Calculated properties

ZrNi$_{7}$ [P$\bar{6}$m2] (at the lattice parameters of NbNi$_{7}$) was studied in r²SCAN, where its avg. NN distance r$_{NN}$ equals 2.445 Å and its average distance from the Zr site to its 12 nearest neighbors equals 2.543 Å. Within r²SCAN, IrIn$_{2}$ [Fm$\bar{3}$m] (at the lattice parameters of IrPb$_{2}$) is found to have an avg. NN distance r$_{NN}$ of 2.875 Å and an average distance from the In site to its 4 nearest neighbors of 2.875 Å. Within r²SCAN, ordered Hf$_{0.5}$Zr$_{0.5}$V$_{2}$ [Cm] (at the lattice parameters of ZrTaV$_{4}$) is found to have an avg. NN distance r$_{NN}$ of 2.596 Å and an average distance from the Hf site to its 16 nearest neighbors of 3.013 Å. Within GGA-PBEsol, C15 ZrFe2 [Fd-3m] (-1.5% biaxial strain in the (001) plane, other dimensions held) is found to have an avg. NN distance r$_{NN}$ of 2.549 Å, a d$_{min}$(Fe–first shell) of 2.409 Å and a largest Fe–ligand distance in the first coordination shell of 2.428 Å. Sc$_{2}$CF$_{2}$ [R$\bar{3}$m] (+0.75% [11$\bar{2}$0]/[0001] shear strain) was studied in r2SCAN+D3(BJ), where its avg. NN distance r$_{NN}$ equals 2.210 Å, its d$_{min}$(C–first shell) equals 2.270 Å and its largest C–ligand distance in the first coordination shell equals 2.271 Å. Within r²SCAN, CaCu6As2 [P4/mmm] (+3.38% shear strain between [110] and [001]) is found to have an avg. NN distance r$_{NN}$ of 2.492 Å. Within r²SCAN, HfTa4C3N [Cm] (+1% uniaxial strain along [100], other dimensions held) is found to have an avg. NN distance r$_{NN}$ of 2.157 Å, a d$_{min}$(Ta–first shell) of 2.124 Å and a largest Ta–ligand distance in the first coordination shell of 2.280 Å. Within HSE06+D3, C$_{28}$H$_{10}$F$_{8}$Se$_{4}$ [P2$_{1}$/c] (at the lattice parameters of C$_{28}$H$_{10}$F$_{8}$S$_{4}$) is found to have an avg. NN distance r$_{NN}$ of 1.286 Å and an average distance from the Se site to its 2 nearest neighbors of 1.866 Å. Within r²SCAN, Ir$_{4}$Ni$_{3}$Ag [P$\bar{4}$m2] (at the lattice parameters of Co$_{4}$Ni$_{3}$Ag) is found to have an avg. NN distance r$_{NN}$ of 2.510 Å and an average distance from the Ir site to its 12 nearest neighbors of 2.538 Å. Within r²SCAN, a sheet of ScTeCl is found to have an avg. NN distance r$_{NN}$ of 2.748 Å, a thickness between the outermost atoms of 3.135 Å, a unit-cell edge length a of 3.944 Å and an average distance from the Sc site to its 6 nearest neighbors of 2.766 Å. Within r²SCAN, ZrTaNi$_{2}$Ge$_{4}$ [P4mm] (+1.2% [001]/[100] shear strain) is found to have an avg. NN distance r$_{NN}$ of 2.525 Å, a d$_{min}$(Ge–first shell) of 2.348 Å and a largest Ge–ligand distance in the first coordination shell of 2.882 Å. CrAsSe [Pca21] (spins 90° spiral) was studied in GGA-PBEsol, where its avg. NN distance r$_{NN}$ equals 2.473 Å.